Calculated properties

DFT-r2SCAN predicts that Zr3N4 in R-3m (-0.8% biaxial strain in the (0001) plane) has an a of 3.407 Å, a c-axis length of 25.55 Å, a mass density of 6.395 g cm⁻³, a mean nearest-neighbour distance of 2.142 Å, a shortest Zr–neighbor distance in the first coordination shell of 2.041 Å and a distance from Zr to its farthest first-shell neighbor of 2.299 Å. When unstrained Zr3N4 (cubic (c-Zr3N4), I-43d) is measured, the density is 7.15 g/cm³.